First-principles data

We ran HSE06 + SOC on the Al₀.₆₈₇₅In₀.₃₁₂₅N–Ga₀.₇₅Al₀.₂₅N heterointerface grown on ZnO(0001) and found that its electron barrier from the first layer into the second is 0.375 eV and its computed second layer's gap is 3.445 eV.

When I4/mcm Ta2Ni(101) on Pnma Sb2S3(101) is calculated with r²SCAN+rVV10 with HSE06 band edges (remark: this method failed a lab check: a barrier's change between two metals on one substrate), the electron barrier is 0.72 eV and the hole barrier is 1.06 eV.

When the 2D heterostructure W₀.₂₅Mo₀.₇₅Te₂/ZrSeS is calculated with r²SCAN+rVV10 (remark: unreliable, as it has next to no gap), the binding energy is 15.48 meV/Å², the spacing is 3.577 Å and the interface dipole is -0.185 eV.

We ran r2SCAN meta-GGA on the Hf₂Ga–AlGaN₂(0001) interface and found that its interface energy is -0.96 J/m².

When the MgSiAs₂(110)/AgAlSe₂(110) heterointerface is calculated with HSE06 hybrid DFT (remark: not checked against measurements), the valence offset (film less substrate) is 0.63 eV and the conduction offset (film less substrate) is 0.07 eV.

We ran r2SCAN meta-GGA on the V₃Si–AlGaSb₂(001) interface and found that its interface energy is 1.39 J/m².

We ran r2SCAN meta-GGA on Bi on InAs(001) and found that its interface energy is 0.56 J/m².

When Cu₃TaTe₄(110) with a Lu₂O₃(110) overlayer is calculated with r²SCAN+rVV10, the work of separation is 0.78 J/m², the shortest distance across is 1.92 Å and the interface dipole is -0.95 eV.

When the AlP(110)/Ge(110) heterointerface, fit 3 is calculated with r²SCAN+rVV10 with HSE06 band edges (remark: this method missed its lab check), the valence offset (film less substrate) is -1.88 eV and the conduction offset (film less substrate) is -0.28 eV.

We ran HSE06 + SOC on In0.0625Ga0.9375N/Al0.125Ga0.875N on GaN(10−10) (remark: this method failed a lab check: barrier for holes) and found that its hole barrier from the first layer into the second is 0.146 eV.

When VB on SiGe(001) is calculated with r2SCAN meta-GGA, the interface energy is 2.12 J/m².

We ran r²SCAN+rVV10 with HSE06 band edges on MoSeS on MoTe2 (remark: this method failed a lab check: barrier for holes) and found that its hole barrier from the lower sheet into the upper is 1.142 eV.

We ran r²SCAN+rVV10 on CuAlS₂(110) with a cubic ZnS(110) overlayer, fit 3 and found that its work of separation is 0.30 J/m², its shortest distance across is 2.34 Å and its interface dipole is -0.36 eV.

We ran r²SCAN+rVV10 with HSE06 band edges on a Mo₃Si(100) contact on SiO₂(001) [P4₁2₁2] (remark: this method failed a lab check: a barrier's change between two metals on one substrate) and found that its electron barrier is 2.76 eV and its hole barrier is 4.79 eV.

We ran r²SCAN+rVV10 on Pnnm PtO2(110) on Pnnm RuAs2(101) and found that its work of separation is 2.64 J/m², its shortest distance across is 1.87 Å and its interface dipole is 2.15 eV.

When R-3m Pt3Te4(0001) on P42/mmc PtS(101) is calculated with r²SCAN+rVV10, the shortest distance across is 2.60 Å and the interface dipole is -0.51 eV.